According to RPBE + harmonic transition-state theory on rescaled r²SCAN geometries and vibrations, migration of the Br interstitial in AlNi$_3$ (No. 221) (on the way Br takes a site of Ni and pushes that atom out, under 1 bar each of HBr and H2, as if the solution stayed dilute and no compound formed) (remark: not checked against measurements; run without spin, though r2SCAN would give the crystal moments; the small cell strains the interstitial, raising its energy; the small cell strains the saddle, raising its energy) has a base-10 logarithm of the permeability in atoms per meter per second at 100 °C of -73.2, a base-10 logarithm of the permeability in atoms per meter per second at 400 °C of -33.1 and a base-10 logarithm of the permeability in atoms per meter per second at 800 °C of -14.4.
According to r²SCAN+rVV10 + harmonic transition-state theory on rescaled r²SCAN geometries and vibrations, migration of the S interstitial in Ni$_3$Si (No. 221) (under 1 bar each of H2S and H2, as if the solution stayed dilute and no compound formed) (remark: not checked against measurements; the small cell strains the interstitial, raising its energy; the small cell strains the saddle, raising its energy; one hop wasn't confirmed by a DFT saddle, so a barrier may be higher) has a base-10 logarithm of the permeability in atoms per meter per second at 100 °C of -45.1, a base-10 logarithm of the permeability in atoms per meter per second at 400 °C of -16.1 and a base-10 logarithm of the permeability in atoms per meter per second at 800 °C of -2.6.
At the r²SCAN + harmonic transition-state theory level, migration of the Cl interstitial in W (No. 223) (under 1 bar of Cl2, as if the solution stayed dilute and no compound formed) (remark: not checked against measurements) shows a base-10 logarithm of the permeability in atoms per meter per second at 100 °C of -82.4, a base-10 logarithm of the permeability in atoms per meter per second at 400 °C of -37.8 and a base-10 logarithm of the permeability in atoms per meter per second at 800 °C of -17.1.
According to r²SCAN + harmonic transition-state theory, migration of the O interstitial in AlTi$_2$N (No. 194) (in the fastest direction, within the (001) plane, under 1 bar each of H2O and H2, as if the solution stayed dilute and no compound formed) (remark: not checked against measurements; one saddle of the network is mostly a move of host atoms, with an assumed prefactor; beyond the dilute limit, so only a formal value) has a base-10 logarithm of the permeability in atoms per meter per second at 100 °C of 17.5, a base-10 logarithm of the permeability in atoms per meter per second at 400 °C of 18.8 and a base-10 logarithm of the permeability in atoms per meter per second at 800 °C of 19.5.